| Formula | Symmetry | Functional | Result |
|---|---|---|---|
| BaCaHgF$_6$ | Imm2 | DFT (r2SCAN) | lowest optical phonon at the zone centre (negative if imaginary) 67.98 cm⁻¹; mean electronic relative permittivity 2.574; long-wavelength refractive index (mean over directions) 1.604 |
| Ba$_3$HfZr$_2$O$_9$ | P$\bar{3}$m1 | DFT-PBEsol | formation energy -3.40 eV/atom |
| Ta$_2$NbVS$_8$ | Pmm2 | rVV10 | bulk modulus 52 GPa |
| Li$_2$SrSe$_2$ | P$\bar{3}$m1 | DFT (r2SCAN) | volume 23.2 Å³/atom |